Calculated properties

- Ca3Pd7Si4 (C2/m): r²SCAN nearest-neighbour bond length d(Pd–Si) 2.40 Å, nearest-neighbour bond length d(Ca–Pd) 2.94 Å, nearest-neighbour bond length d(Ca–Si) 2.96 Å
- La2Rh3ZnSb4 (P-4m2): r²SCAN nearest-neighbour bond length d(Rh–Sb) 2.60 Å, nearest-neighbour bond length d(Zn–Sb) 2.70 Å, nearest-neighbour bond length d(La–Sb) 3.46 Å
- SrYAgTe3 (P2_1/m): r2SCAN+rVV10 nearest-neighbour bond length d(Ag–Te) 2.83 Å, nearest-neighbour bond length d(Y–Te) 3.05 Å, nearest-neighbour bond length d(Sr–Te) 3.33 Å
- Nb4AgAu5 (P4/mmm): r²SCAN distance between nearest silver atoms 2.89 Å, distance between nearest gold atoms 2.89 Å, nearest-neighbour bond length d(Nb–Au) 2.89 Å, distance between nearest niobium atoms 2.89 Å